Within DFT-r2SCAN, RuAl (CsCl prototype), Σ5 (210)[001] symmetric tilt GB, W on Al site (1 solute atom per 1.19 nm²) (remark: not checked against measurements) is found to have an E_seg,min (from a substitutional site in bulk RuAl, negative if bound) of 0.17 eV.